Computed values

compound	system	functional	remark	result
isolated He⁰–W⁰ atom pair	vs. Ecm, classical scattering on the repulsive part of V(r), lowest state found	scalar-relativistic LDA	not checked against measurements	momentum-transport cross section for collisions at 100 eV 1.71 Å²; momentum-transport cross section for collisions at 300 eV 0.899 Å²; momentum-transport cross section for collisions at 1000 eV 0.388 Å²; momentum-transport cross section for collisions at 3000 eV 0.156 Å²
CN-precovered Rh(111) (2.0 CN per nm²) with adsorbed RhCl(PF3)	slab cell with a surface area of 1.01 nm²	optB88-vdW//rev-vdW-DF2	the same calculation in rev-vdW-DF2 missed its lab check on clean surfaces	energy of formation from Rh(s), HCl(g), HF(g), PH3(g) and H2(g) -4.06 eV; coverage-induced change in adsorption energy from the clean surface (positive if weaker) -0.63 eV
V/N co-doped Hf0.5Zr0.5O2 (antipolar o-phase, Pbca, 12.5% V on cation sites, 6.25% N on anion sites)	cell and ions relaxed to zero stress, single Hf14Zr14V4O60N4 SQS cell	PBEsol	not checked against measurements	smallest pseudocubic lattice constant 4.965 Å; intermediate pseudo-cubic cell parameter 5.035 Å; longest pseudocubic lattice parameter 5.193 Å
an isolated pair of neutral Ar and Cu atoms	lowest electronic state found, relative to the separate atoms	scalar-relativistic ωB97M-V	not checked against measurements	pair potential V(r) at r = 1.8 Å 2.050 eV; pair potential V(r) at r = 2 Å 0.902 eV; pair potential V(r) at r = 2.2 Å 0.435 eV; pair potential V(r) at r = 2.4 Å 0.227 eV; pair potential V(r) at r = 2.6 Å 0.121 eV; pair potential V(r) at r = 2.8 Å 0.062 eV